First-principles data

Crystal, Symmetry, System, Method, Remark, Result
pristine Cu(111), -, "NH3 adsorbed on a full inhibitor layer of acetic acid (bound by AcOH → C2H3O2* + ½ H2; 6.7 per nm²), 1.48 nm² cell", rev-vdW-DF2//r²SCAN+rVV10, r2SCAN+rVV10 missed its lab check on layers' densities and losses; includes a rearrangement of the surface, "adsorption energy of the intact molecule, negative when bound -0.33 eV"
amorphous In-Ga-Zn oxide (In:Ga:Zn = 1:3:2), -, "O atom (bonded to 1 In, 1 Ga and 2 Zn at 1.94 to 2.18 Å), defect-free, quenched sample 2", r2SCAN meta-GGA, such values missed their lab check; a learned potential made the glass, ¹⁷O quadrupole coupling C_Q (eQV_zz/h) -1.38 MHz; electric-field-gradient (EFG) asymmetry η 0.53
bare Co(0001), -, "reaction Ta(NMe2)5 → Ta(NMe2)4* + NMe2* (Ta(NMe2)5 = pentakis(dimethylamido)tantalum), 0.84 nm² cell", r²SCAN+rVV10, crowded by its periodic images, d_TS(Ta–N) of the bond cleaved in the reaction 2.61 angstrom; lower bound on the imaginary frequency of the transition state 148 1/cm
interstitial H near the a-HfO₂/a-In₃GaZn₂O₈ interface, -, "2.9 Å into the amorphous HfO2 from interface 2, bonded to 1 O at charge +1, bonded to 2 Hf + 1 Zn at charge -1", HISS, one site in one model; one charge is only metastable; its depth differs with its charge; the same calculation in HSE06 missed its lab check, thermodynamic transition level ε(+1/-1) relative to the valence band maximum of amorphous In₃GaZn₂O₈ 4.08 eV
indium monoarsenide (InAs), F4̄3m, "Sc_In at the (111) intrinsic stacking fault, charge 0", r²SCAN (VASP), not checked against measurements, "ΔE_seg (site adjacent to the fault plane, nearest position, negative = segregation favored) -0.068 eV; change in the fault energy per 1% of sites (of the In sites, estimated for a dilute random solution) -1.4 mJ/m²"
AsIn₄P₃, P4̄3m, "sodium interstitial defect, an ordered alloy, with the pure elements as reservoirs", HSE06 hybrid DFT, a lower state may be missing; not checked against measurements, formation energy with the Fermi level at midgap 0.00 eV; stable charge state q at midgap E_F 1 e; E_form at the VBM (q = +1) -0.58 eV
interstitial H at the asymmetric 70° grain boundary (10 -6 -4 1)/(8 -6 -2 -9) in hcp Ru, -, "site ranked 36 of 112 from the most stable by a learned potential, 0.99 solute atoms per nm²", PBEsol + Landauer transport, the same calculation in r2SCAN missed its lab check on pure metals' clean boundaries, increase in resistance-area product over the clean boundary 0.005 fΩ m²; specific resistance 0.768 fΩ m²; average reflection probability R for electrons incident from the (10 6̄ 4̄ 1) grain 51.7 %; average reflection probability R for electrons incident from the (8 6̄ 2̄ 9̄) grain 57.6 %; ballistic Landauer conductance per unit area 0.7119 ×10¹⁵ S/m²
"Y,Sc-codoped t-ZrO₂ (P42/nmc) with 6.25% Y and 6.25% Sc on the cation sublattice and 3.12% of O sites vacant for charge compensation", -, "stress-free, one quasi-random Zr28Y2Sc2O62 cell", r²SCAN+rVV10, -, CN_eff(Y) 7.9; average length of bonds to Y 2.319 angstrom; CN_eff(Zr) 6.9; average length of bonds to Zr 2.158 angstrom; CN_eff(Sc) 6.3; average length of bonds to Sc 2.161 angstrom
gaseous P(NMe2)⁺, -, "doublet, cation of: (dimethylamido)phosphorus", ωB97X-D3(BJ), -, P-N internuclear distance 1.586 angstrom
SiI₃OH* → SiI₂OH* + I* on the Si-terminated Mo₃Si(110) surface, -, -, harmonic transition-state theory on RPBE//rev-vdW-DF2, "the barrier may be too low, as DFT didn't follow the whole path", log₁₀ of the forward rate constant k_f (s⁻¹) at 200 °C 9.0; log₁₀ of the forward rate constant k_f (s⁻¹) at 300 °C 9.7; log₁₀ of the forward rate constant k_f (s⁻¹) at 400 °C 10.1; base-10 logarithm of the per-site reverse rate constant in s⁻¹ at 300 °C and unit coverages 3.4; log10 of the reactive sticking coefficient at 300 °C -2.4
a shorted capacitor of tetragonal (P4mm) BaTiO3 (001) between Pt(001) electrodes, -, "13 cation planes thick, ending in TiO2, fcc Pt strained to fit the film, abrupt single-domain model", r²SCAN+rVV10, not checked against measurements, minimum principal strain of the electrode matched to the film (tensile positive) 0.8 %; max. principal electrode strain for lattice matching to the film (tensile > 0) 0.8 %
amorphous CaMgSi2O6, -, "reaction Si-O + H2O → Si-OH + H-O of one molecule with one Si-O bond, at one 1.91 Å bond picked for a low product, with the attacked Si bonded to 5 O, and the leaving O to 2 Si and 1 Mg at angles of 93° and 138° to the bond", r²SCAN on r²SCAN+rVV10 geometries, "barely checked against measurements; a learned potential made the glass; other bonds change too; probably about 0.2 eV too low, to judge by coupled cluster on molecules; the search is unsure in glasses with a metal; the highest of 2 saddles", E(TS) − E(free molecule) − E(empty glass) 0.57 eV
"dehydrated surface of amorphous SiO₂ bearing strained, exposed Si centers and 1.4 free OH groups per square nanometer", -, "reaction O-H* + PH3 → O-PH2* + H2, 1.45 nm² cell", rev-vdW-DF2//r²SCAN+rVV10, not checked against measurements; one patch of a glass that a learned potential made; other bonds change too; the slab has a lower form, "ΔE_rxn (separated reactants → adsorbed products) 0.09 eV; overall reaction energy, separated reactants to separated products 0.12 eV; energy cost of desorbing the volatile by-product 0.03 eV"
vacant O site in amorphous In–Ga–Zn oxide (In:Ga:Zn = 2:1:3), -, "162-atom sample no. 6, Fermi level at the conduction band minimum, against ½O2", HSE06 hybrid DFT, a learned potential made the glass; not checked against measurements, ΔE_f(min) + ΔE_m(long-range) for charge state +2 2.95 eV
SiH3(NMe2) adsorbed on bare Cu2O(111), -, "coverage 0.81 per nm², intact", r²SCAN+rVV10, "at best metastable, as a reacted form is lower in r2SCAN+rVV10", d_min(N_ads-Cu_surf) 1.95 angstrom; largest Δd(Si-N) on adsorption 0.079 angstrom; largest Δd(C-N) on adsorption 0.041 angstrom
the aqueous equilibrium [TiO(H2O)5]²⁺ + H4SiO4 ⇌ [Ti(H3SiO4)(OH)(H2O)4]²⁺ + H2O, -, "ligand, in any protonation state: silicate", DLPNO-CCSD(T)/CBS//B3LYP-D4 plus ωB97M-V/SMD solvation with no outer waters, "not checked against measurements, and ωB97M-V/SMD's mean absolute error on binding constants is 8.1 log units", common logarithm of the reaction equilibrium constant at 25 °C -8.6